DFT results

1. AgLiSn2Br6 (space group R3), on the lattice of NaLiSn2Br6: GGA-PBEsol static dielectric constant 22